First-principles data

| Compound | System | Method | Remark | Result |
|---|---|---|---|---|
| 2H-phase MoS2 (P63/mmc) with 1% Te-for-S substitution (dopant concentration 3.7×10²⁰ cm⁻³) | bulk layered host at its undoped r2SCAN+rVV10 lattice constants, regularly spaced neutral dopants, without spin-orbit effects | LAK on r2SCAN+rVV10 geometries | not checked against measurements | scattering potential of the dopant for conduction electrons (product of cell volume and r.m.s. matrix element, wave vector change 0.79 Å⁻¹, 0.01 eV from the band edge) 3 eV Å³ |
| Cl-substituted ZnTe (F-43m, Te-site dopant fraction 6.25%, dopant concentration 1.1×10²¹ cm⁻³) | periodic dopant array, charge state q = 0, cell fixed to the undoped r2SCAN+rVV10 lattice, no SOC | r2SCAN | not checked against measurements | scattering potential of the dopant for conduction electrons (product of cell volume and r.m.s. matrix element, wave vector change 1.03 Å⁻¹, 0.39 eV from the band edge) 100 eV Å³ |
| InAlP2 (P-4m2) with Se on 6.25% of the P sites (1.4×10²¹ cm⁻³) | ordered alloy, periodic array of neutral dopants, at the undoped r2SCAN lattice, no spin-orbit coupling | HSE06 on r2SCAN geometries | not checked against measurements | scattering potential of the dopant for conduction electrons (product of cell volume and r.m.s. matrix element, wave vector change 1.11 Å⁻¹, 0.14 eV from the band edge) 77 eV Å³ |
| heavily Mn-doped ZnO (P6₃mc) at a doping level of 5.9×10²⁰ cm⁻³ (1.39% of Zn replaced) | without spin-orbit coupling, periodic arrangement of neutral dopant atoms, undoped bulk r2SCAN cell dimensions | LAK on r2SCAN geometries | not checked against measurements | scattering potential of the dopant for conduction electrons (product of cell volume and r.m.s. matrix element, wave vector change 0.40 Å⁻¹, 0.54 eV from the band edge) 25 eV Å³ |
| ZnO (P63mc) with I on 1.39% of the O sites (5.9×10²⁰ cm⁻³) | periodic array of neutral dopants, at the undoped r2SCAN lattice, no spin-orbit coupling | LAK on r2SCAN geometries | not checked against measurements | scattering potential of the dopant for conduction electrons (product of cell volume and r.m.s. matrix element, wave vector change 0.40 Å⁻¹, 0.54 eV from the band edge) 80 eV Å³ |
| Lu-doped β-Ga2O3 (C2/m, 4.17% of Ga sites substituted, 1.6×10²¹ cm⁻³) | periodically repeated neutral dopants, site with 6 O neighbors and point symmetry m, r2SCAN lattice constants of the pristine host, no SOC | LAK on r2SCAN geometries | not checked against measurements | scattering potential of the dopant for conduction electrons (product of cell volume and r.m.s. matrix element, wave vector change 0.67 Å⁻¹, 1.21 eV from the band edge) 40 eV Å³ |
| 2H-phase WSe2 (P63/mmc) with 2.08% S-for-Se substitution (dopant concentration 6.7×10²⁰ cm⁻³) | bulk layered host at its undoped r2SCAN+rVV10 lattice constants, regularly spaced neutral dopants, without spin-orbit effects | TASK on r2SCAN+rVV10 geometries | not checked against measurements | scattering potential of the dopant for conduction electrons (product of cell volume and r.m.s. matrix element, wave vector change 0.64 Å⁻¹, 0.01 eV from the band edge) 8 eV Å³ |